Computed values

## AuSn₄ (010)/hexagonal YSi₂ (101̄0) interface
r²SCAN+rVV10 results
work of separation W_sep: 1.30 J m⁻²
minimum interfacial distance: 2.46 Å
contact potential difference Φ(film) − Φ(substrate): -0.40 eV